Simulation summary

- Ba2 Pb1 Se3 Sr1 Te1 in Pm: optB88-vdW mean atomic volume 35.7 A^3/atom
- Ge1 Zr2 in P4/nmm: r²SCAN-L formation energy per atom -0.66 eV atom⁻¹
- perovskite KTaO$_{3}$, Pm-3m starting model: DFT-PBEsol unit cell dimension a 3.985 Å, mass density 7.032 g cm⁻³, mean distance to the closest neighbouring atom 2.158 Å, shortest distance between tantalum and a neighbouring atom 1.993 Å [experiment: a = 3.99 Å (cubic perovskite), density = 6.97 g/cm³ (perovskite)]
- Hf1 Mg1 N2 in I4$_{1}$/amd: DFT (LDA) calculated band gap E$_{g}$ 0.70 eV
- Ge2 Pt2 Y1 in I4/mmm: r²SCAN+rVV10 DOS within ~0.2 eV of E$_{F}$ 0.491 states/eV per atom
- Be2 Mg1 S2 Se1 in Cc, uniaxial [001] strain of +2.4%, laterally clamped: CHGNet 0.3.0+D3(BJ) (machine-learned potential) total energy per atom referenced to zero strain 2.986 meV per atom, stress along the uniaxial loading direction (positive for tension) 2.190 GPa
- In2 O3 in R3m: DFT-HSE06 calculated band gap E$_{g}$ 2.01 eV [experiment: In2 O3 (bixbyite): band gap = 2.9 eV (direct, dipole-forbidden)]
- rhombohedral Sb$_{2}$Te$_{3}$ in R$\bar{3}$m, uniaxial [1$\bar{1}$00] strain of +1.6%, laterally clamped: MACE-MPA-0+D3(BJ) (machine-learned potential) total energy per atom referenced to zero strain 1.665 meV per atom, stress along the uniaxial loading direction (positive for tension) 1.045 GPa
- Cr1 F6 Zn1 in R$\bar{3}$, -2.4% uniaxial strain parallel to [0001]: DFT-r2SCAN maximum spin magnetic moment on a single atom 1.730 μB, total energy per atom referenced to zero strain 1.500 meV per atom, stress along the uniaxial loading direction (positive for tension) -1.624 GPa
- As1 Ba2 La1 O6 in C2/m: MACE-MPA-0 (machine-learned potential) bulk modulus 122 GPa
- Au1 In1 La1 Pd1 in R3m: DFT-r2SCAN product of resistivity and electron mean free path in the ab plane 11.21 10⁻¹⁶ Ω m², c-axis resistivity scaling figure of merit (ρ$_{0λ}$) 19.19 10⁻¹⁶ Ω m²
- In4GaAs5 in Imm2: DFT (LDA) mean atomic volume 26.5 A^3/atom